Q: What does r2SCAN give for the neutral phosphorus vacancy (V(P)) in EuFe₂P₂ in I4/mmm, no. 139 (25-atom cell, chemical potentials of the pure elements) (remark: doubtful: it includes the strain energy of another functional's geometry)?
A: The ΔEf is 3.7 eV.

Q: What does r2SCAN give for a (0 0 1)-oriented surface of Ta₅Mo₂ in I4/mmm, no. 139 (11.4 Å slab)?
A: The density of states within about 0.2 eV of the Fermi energy is 0.847 states/eV per atom.

Q: What does SCAN+rVV10 give for BaCrO4 in I41/amd?
A: The electron effective mass m* is 1.35 m0.

Q: What does LAK give for the (001) surface of IrSiTe in P21/c (5.8 Å film) (remark: doubtful)?
A: The electron work function is 4.7 eV.

Q: What does PBEsol+D3(BJ) give for RbLiZnSe₂ in I-4m2, no. 119?
A: The computed largest energy gap near the Fermi level is 1.926 eV and the computed E_LUMO − E_HOMO is 1.926 eV.

Task: estimate the HSE06 result for a (10-11)-oriented surface of W₆Ni₇ in R-3m, no. 166 (8.0 Å slab).
Answer: electron work function 4.6 eV

Q: What does PBEsol give for a (100) film of In₂Te (thickness ~9 Å, Au replacing the outermost In atoms)?
A: The density of states within about 0.2 eV of the Fermi energy is 0.548 states/eV per atom.

Q: What does WC give for a (0 0 1)-oriented surface of ZrRuIn in Cmcm, no. 63 (11.0 Å slab)?
A: The electron work function is 3.7 eV.

Q: What does r2SCAN+SOC give for ordered WSe₀.₅Te₁.₅ in Cm, no. 8 (remark: doubtful: it includes the strain energy of another functional's geometry)?
A: The heat of formation is -0.2 eV/atom.

Task: estimate the HSE06 result for the neutral indium vacancy (V(In)) (site 1 of 7) in In₇PAs₄Sb₂ in R3m, no. 160 (simulation box of 42 atoms) (remark: doubtful).
Answer: total spin moment per cell 0.500 Bohr magnetons and maximum atom-resolved spin moment 0.100 Bohr magnetons

Q: What does LDA give for a (1 0 0)-oriented surface of Pt₂AuGa₂ in P4/mbm, no. 127 (14.8 Å slab)?
A: The electron work function is 5.1 eV.

Q: What does HISS+SOC give for a sheet of ZrTeS₄ in P2/m, no. 10 (2L) (remark: doubtful: the k-points may have missed a band edge, or a crossing of bands)?
A: The computed smallest direct gap is 1.870 eV.

Q: What does r2SCAN give for Ba₂CuGeSi₂ in Fmmm, no. 69?
A: The density of states within about 0.4 eV of the Fermi energy is 0.300 states/eV per atom.

Q: What does PET-OMat-S (machine-learned potential) give for a neutral Co vacancy (site 3 of 3) in TaNbCo4 in P-6m2 (36-atom cell, from the pure elements)?
A: The ΔEf is 2.0 eV.

Task: estimate the rVV10 result for the neutral tantalum vacancy (V(Ta)) (site 2 of 2) in ZrTa₂MoS₈ in Pmm2, no. 25 (simulation box of 24 atoms) (remark: doubtful: the cell, or its vacuum, may be too small for this result).
Answer: density of states within about 0.4 eV of the Fermi energy 0.463 states/eV per atom, spin polarisation in the vicinity of the Fermi level 4.31 %, total spin moment per cell 1.386 Bohr magnetons and maximum atom-resolved spin moment 0.330 Bohr magnetons

Q: What does rev-vdW-DF2 give for B₃N₂P in I-4m2, no. 119?
A: The electron effective mass m* is 0.43 m0.